Computed values

Within GGA-PBEsol, MgZn7O8 in Amm2 is found to have an electron band mass of 0.16 m₀.

Within PBEsol+D3, PbFCl-type BaFBr is found to have an electron band mass of 0.53 m₀.

cubic mercuric sulfate in F-43m, #216 was studied in GGA-PBE, where its electron band mass equals 0.44 m₀.

Within revPBE, orthorhombic ordered Sn0.75Si0.25O2 in Immm, #71 ((001) biaxial strain, ε_∥ = +2.25%, ε_⊥ = 0) is found to have an electron band mass of 0.19 m₀.